compound & symmetry & case & theory & result \\
\hline
Hf6CN2 & P-31m & (2-1-12) surface & r²SCAN & γ_surf 2.05 J m⁻² \\
monoclinic Ca2V3O8 & C2/m & start: r²SCAN & spin-polarised G0W0 from r2SCAN & G0W0 quasiparticle energy of the lowest unoccupied d level measured from E_C (r2SCAN start) 0.00 eV \\